Calculated properties

compound, space group, functional, result
RaRuCl6, C2/c, r²SCAN+rVV10 shifted to the HSE06 gap, static refractive index n(0) 2.01; high-frequency dielectric constant ε∞ 4.04; index of refraction n for 589 nm light 2.15; Δn(λ → ∞) 0.139; birefringence value (Δn) at λ = 589 nm 0.199; direct optical absorption onset E_onset at 1 μm⁻¹ 2.01 eV
NaMg2In2Cl7, C2/m, r²SCAN+rVV10, electron m* (∥ a) 0.43 m_0; electron effective mass along b 1.2 m_0; conduction-band effective mass normal to the (001) plane 4.9 m_0
Hf10Ga3Sb3, P-62m, DFT (r2SCAN), interband contribution to ε2 at 3 eV 12; interband contribution to ε2 at 5 eV 9.9
TlHgCoCl5, C2/c, r²SCAN+U+rVV10, VB1–VB2 splitting in the spin channel of the VBM 0.01 eV
BaAlGe, P63/mmc, DFT (r2SCAN), elastic modulus c11 112 GPa; elastic modulus c12 29.0 GPa; elastic modulus c13 20.9 GPa; elastic modulus c33 76.9 GPa; elastic modulus c44 36.3 GPa
Zr2TiNiPd3As4, Pm, DFT (r2SCAN), dNN(Ni–As) 2.40 Å; dNN(Pd–As) 2.46 Å; dNN(Ti–As) 2.52 Å; dNN(Zr–As) 2.71 Å
ScNi2In2, P4/nmm, DFT (r2SCAN), λ at the reflectance dip 410 nm; reflectance at the dip minimum 51 %
V12MoGe3, Pmmm, DFT (r2SCAN), interband contribution to ε2 at 0.5 eV 124; interband contribution to ε2 at 0.75 eV 79; interband contribution to ε2 at 1 eV 61; interband contribution to ε2 at 1.25 eV 51; interband contribution to ε2 at 1.5 eV 42; interband contribution to ε2 at 2 eV 28
Ti4NiInN2, P-6m2, DFT (r2SCAN), magnetic moment 0.0 μB per atom
KCa2YBr8, P2/m, hybrid DFT (HSE06), calculated minimum direct band gap 5.20 eV; calculated E_gap with SO coupling 5.08 eV
IrPtGe2, Pmc21, DFT (r2SCAN), interband contribution to ε2 at 3 eV 17; interband contribution to ε2 at 5 eV 12
RaPtCl5, C2/c, r²SCAN+rVV10, hole mass parallel to the c-axis 0.035 m_0; b-axis hole effective mass 9.1 m_0
Ba3Ag4Zn4, Immm, DFT (r2SCAN), interband contribution to ε2 at 3 eV 3.4; interband contribution to ε2 at 5 eV 3.4
Y5Ge2Bi2, Cmce, r²SCAN+rVV10, dNN(Y–Ge) 2.91 Å; dNN(Y–Bi) 3.13 Å
NaMo3S3, P63/m, DFT (r2SCAN), L* 68; a* (CIELAB colour) 0.00; b* value -8; chroma C* 8
LiV5Cl12, C2/m, r²SCAN+U+rVV10, magnetic polarization J 0.24 T; P(EF) 100 %
C10H19Cl2N5O2, P-1, r²SCAN+rVV10, mean Bader atomic volume of carbon 7.8 Å3; mean Bader atomic volume of hydrogen 4.7 Å3; mean Bader atomic volume of oxygen 17.4 Å3; mean Bader atomic volume of nitrogen 13.5 Å3; mean Bader atomic volume of chlorine 35.7 Å3
K2Be3SiAs4, C222, DFT (r2SCAN), mean Bader atomic volume of potassium 21.0 Å3; mean Bader atomic volume of beryllium 2.7 Å3; mean Bader atomic volume of silicon 12.1 Å3; mean Bader atomic volume of arsenic 35.5 Å3
Sr2ZnMoO6, P21/c, DFT (r2SCAN), average Bader charge of Sr 1.64 e; average Bader charge of Zn 1.40 e; average Bader charge of Mo 2.85 e; average Bader charge of O -1.26 e
Mn2IrPt5, Pbam, DFT (r2SCAN), cell volume per atom 15 Å^3/atom
SrBr2·2H2O, C2/c, r²SCAN with spin–orbit coupling, energy separation of the spin-split valence bands 0.00 meV; valence-band spin-splitting coefficient α 0.00 eV Å; spin-orbit-induced spin splitting in the conduction band 0.00 meV; spin-splitting parameter α of the conduction band 0.00 eV Å
Ni5GeTe2, I4/mmm, r²SCAN+rVV10, energy width ΔE of the hyperbolic window 0.00 eV; average interband ε₂ between 800 and 2500 nm 34
Hf6O, R-3, DFT (r2SCAN), calculated E_gap with SO coupling 0.00 eV
Ba4GaBi, C2/c, DFT (r2SCAN), electron occupation of the 6s subshell per bismuth atom 1.9; Bi 6s-band center vs. EF (occupied states) -10.41 eV; electron occupation of the 6p subshell per bismuth atom 4.9; Bi 6p-band center vs. EF (occupied states) -1.99 eV